crystalline GaP (F-43m) containing 6.25 Cd_Ga impurities per hundred Ga sites (1.5×10²¹ cm⁻³), periodically repeated neutral dopants, lattice constants fixed at the undoped r2SCAN values, no SOC
functional: LAK on r²SCAN geometries
remark: the same calculation in HSE06 missed its lab check
optical mass m_opt of the pristine host in the rigid-band approximation (RBA) at equivalent hole doping: 0.510 m0
unscreened intraband plasma energy ħω_p of the dopant-free host with the Fermi level rigidly shifted to the same hole density: 2.04 eV

heavily sulfur-doped 3C-SiC (F-43m) with 1.56% silicon-site substitution (7.6×10²⁰ cm⁻³), neutral impurities periodically arranged on sites of -43m symmetry, undoped crystal's r2SCAN cell dimensions, no spin-orbit interaction
functional: r2SCAN
remark: the same calculation in HSE06 missed its lab check; another form is close in energy, and other methods may prefer it
optical effective mass for the same electron doping modeled by a rigid Fermi-level shift in the undoped host: 0.372 m0
unscreened plasma energy of the undoped host in the rigid-band approximation at the same electron concentration: 2.37 eV

crystalline AlAs (F-43m) containing 6.25 Be_Al impurities per hundred Al sites (1.4×10²¹ cm⁻³), periodically repeated neutral dopants, lattice constants fixed at the undoped r2SCAN values, no SOC
functional: HSE06 on r²SCAN geometries
remark: this method missed its lab check
optical mass m_opt of the pristine host in the rigid-band approximation (RBA) at equivalent hole doping: 0.554 m0
unscreened intraband plasma energy ħω_p of the dopant-free host with the Fermi level rigidly shifted to the same hole density: 1.84 eV

crystalline BP (F-43m) containing 3.12 Be_B impurities per hundred B sites (1.3×10²¹ cm⁻³), periodically repeated neutral dopants, lattice constants fixed at the undoped r2SCAN values, no SOC
functional: LAK on r²SCAN geometries
remark: the same calculation in HSE06 missed its lab check
optical mass m_opt of the pristine host in the rigid-band approximation (RBA) at equivalent hole doping: 0.419 m0
unscreened intraband plasma energy ħω_p of the dopant-free host with the Fermi level rigidly shifted to the same hole density: 2.10 eV

InAlP2 (P-4m2) with 6.25% Se substitution for P (1.4×10²¹ cm⁻³), atomically ordered alloy, neutral dopants on a regular lattice, r2SCAN cell of the dopant-free crystal, SOC off
functional: TASK on r²SCAN geometries
remark: the same calculation in HSE06 missed its lab check
optical effective mass for the same electron doping modeled by a rigid Fermi-level shift in the undoped host: 0.455 m0
unscreened plasma energy of the undoped host in the rigid-band approximation at the same electron concentration: 2.03 eV

AlP (F-43m) with Te on 3.12% of the P sites (7.6×10²⁰ cm⁻³), periodic array of neutral dopants, at the undoped r2SCAN lattice, no spin-orbit coupling
functional: HSE06 on r²SCAN geometries
remark: this method missed its lab check
optical effective mass for the same electron doping modeled by a rigid Fermi-level shift in the undoped host: 0.408 m0
unscreened plasma energy of the undoped host in the rigid-band approximation at the same electron concentration: 1.60 eV

2H-phase MoS2 (P63/mmc) with 2.08% Sb-for-S substitution (dopant concentration 7.7×10²⁰ cm⁻³), layered bulk crystal, periodic neutral dopants, pristine r2SCAN+rVV10 cell, no SOC
functional: LAK on r²SCAN+rVV10 geometries
remark: the same calculation in HSE06 missed its lab check
optical mass m_opt of the pristine host in the rigid-band approximation (RBA) at equivalent hole doping: 0.853 m0
unscreened intraband plasma energy ħω_p of the dopant-free host with the Fermi level rigidly shifted to the same hole density: 1.11 eV